DFT results

We ran r²SCAN on ScNiRuSi2 (I-4m2, no. 119) and found that its modulus of rigidity is 86.8 GPa, its modulus of elasticity is 222 GPa, its Poisson ratio is 0.28, its crystal density is 5.93 g/cm³, its hydrostatic bulk modulus is 169 GPa and its universal anisotropy index A^U is 0.28.